First-principles data

We ran r2SCAN meta-GGA on Zn3Ni (#221) and found that its states at the Fermi level per eV per atom of its element (Ni 3d) is 0.50 and its states at the Fermi level per eV per atom of its element (Zn 3d) is 0.008.
When AlNiRh2 (#123) is calculated with r2SCAN meta-GGA, the colour CIELAB (L*) is 82, the colour CIELAB (a*) is -1, the colour CIELAB (b*) is 3 and the colour CIELAB (C*) is 3.
We ran r2SCAN meta-GGA on PdRh3La6 (#11) and found that its states at the Fermi level is 0.76 per eV per atom.
We ran r²SCAN+rVV10 on ZrCaSb (#139) and found that its volume is 27 Å³ per atom.
When Ag4ZrMg3 (#123) is calculated with r2SCAN meta-GGA, the unscreened plasma energy of free electrons is 6.20 eV, the least unscreened plasma energy over polarisations is 5.26 eV, the lowest plasmon is 9.66 eV, the plasmonic quality −ε1/ε2 at 633 nm is 0.51, the sunlight absorbed by an opaque piece is 28 % and the daylight through a 10 nm film is 31 %.
When CuSF (#2) is calculated with r2SCAN meta-GGA, the field gradient Vzz (S) is 18.0 ×10²¹ V/m², the field gradient's asymmetry (S) is 0.14, the quadrupole coupling size (S) is 30.1 MHz, the highest NQR line (S) is 15.1 MHz, the field gradient Vzz (F) is 11.1 ×10²¹ V/m² and the field gradient's asymmetry (F) is 0.47.
When GaPdZr (#62) is calculated with r2SCAN meta-GGA, the plasma frequency is 2.88 eV, the rms Fermi velocity is 3.81 ×10⁵ m/s, the resistivity times mean free path is 24.0 ×10⁻¹⁶ Ω m², the lowest plasma frequency is 1.42 eV, the highest plasma frequency is 4.54 eV and the resistivity times mean free path along best axis is 9.99 ×10⁻¹⁶ Ω m².
When K3Mn2Br5Cl2 (I4/mmm) is calculated with HSE06 hybrid DFT, the calculated band gap is 4.7 eV.
When Cr3FeMn2O8 (#166) is calculated with r²SCAN+U, the nearest neighbours (Cr–O) is 2.00 Å, the nearest neighbours (Mn–O) is 2.02 Å and the nearest neighbours (Fe–O) is 2.03 Å.
We ran r²SCAN+rVV10 on Rb2PaU2S6 (C2/m) and found that its effective density of valence states at 300 K is 8.4e+20 per cm³, its distance to the next valence band of its spin is 0.00 eV and its distance to the valence top of the other spin is 2.68 eV.
We ran r2SCAN meta-GGA on Rh2Ce3Ge2 (#57) and found that its formation energy is -0.9 eV per atom.
We ran r2SCAN meta-GGA on Rb3H6B (#36) and found that its energy above hull is 26 meV/atom, its cohesive energy is 2.59 eV/atom and its density is 2.32 g/cm³.